At the optB88-vdW level, the (110) tetragonal Ta₅W₃ surface [P4/mmm, no. 123] (film thickness 9.1 Å) shows a work function of 4.43 eV.
According to DFT-LDA, a thin (110)-oriented layer of Ru₂Rh₂NiAl₅ (thickness ~8 Å, Cu replacing the outermost Ru atoms) has a work function of 4.82 eV.
According to DFT-LDA, the (100) monoclinic Ag₇Cu₂ surface [C2/m, no. 12] (film thickness 8.6 Å) has a work function of 4.68 eV.
According to r2SCAN meta-GGA, the (001) orthorhombic Sc₃MnC₃ surface [Cmcm, no. 63] (film thickness 9.3 Å) has a work function of 3.63 eV.
At the HISS level, a (001) film of BaCaSn (about 10 Å thick, with Pd for the outermost Ba) (remark: doubtful: this k-mesh is coarse for a metal) shows a work function of 3.34 eV.
At the DFT (PBEsol) level, the (001) triclinic Au₂Cu₁₃ surface [P-1, no. 2] (film thickness 11.0 Å) shows a work function of 4.62 eV.
According to OFR2, a (001) film of CoNi (about 8 Å thick ({10-11} on the underlying hexagonal axes)) has a work function of 4.89 eV.
According to PBEsol+SOC, the (101) surface of U2O2Te [I4/mmm] (3.7 Å film) (remark: doubtful) has a work function of 2.43 eV.